compound; space group; system; theory; maximum dynamically screened moment of a d shell in the paramagnetic state [Bohr magnetons]; largest unscreened (instantaneous) d-shell local moment [Bohr magnetons]
Mo5Ti2; R-3m, #166; Pb dopant on a Mo site (site 2 of 3), 1 in 20; PBEsol+DMFT; 0.130; 1.767